Task: estimate the a mean-field microkinetic model on rev-vdW-DF2 (worse than guessing on published processes) result for AB-type thermal ALD of Ru on Ru(0001) (A = CpRu(CO)2Me, B = O3) (doses: 10 Pa for 2 s then 100 Pa for 10 s, with 5 s purges) (remark: this model missed its lab check; the model has no sink for the precursor's carbon, so any that stays limits growth; no growth of Ru, with solid RuO2 favoured; that may be false, as this functional puts deposition too far uphill).
Answer: net Ru growth per cycle at 100 °C 0.00 atoms/nm² and net Ru growth per cycle at 200 °C 0.00 atoms/nm²